Computed values

PBEsol predicts that AuSbO₂ (space group P3m1) has a formation energy from the elements of -0.39 eV atom⁻¹.
SevenNet-l3i5 (machine-learned potential) gives V₄CP₂ (space group P-62m) a formation energy from the elements of -0.80 eV atom⁻¹.
BLYP predicts that SnOHCl (space group Pmm2) has a formation energy from the elements of -1.03 eV atom⁻¹.
MACE-MPA-0 (machine-learned potential) gives Ni₄Co₄CN (space group P4/mmm) a formation energy from the elements of 0.15 eV atom⁻¹.
PBE predicts that Ga₂AlAs₃ (gallium aluminum arsenide) (space group C222₁) has a formation energy from the elements of -0.39 eV atom⁻¹.
vdW-DF-C09 predicts that ordered LiTa₀.₅Nb₀.₅O₃ (space group R3) has a formation energy from the elements of -2.89 eV atom⁻¹.
rSCAN predicts that ordered Pd₂Ge₀.₅Sn₀.₅ (space group P-6m2) has a formation energy from the elements of -0.43 eV atom⁻¹.
MACE-MPA-0 (machine-learned potential) gives BiScO₃ (bismuth scandate) (space group P3m1) a formation energy from the elements of -2.37 eV atom⁻¹.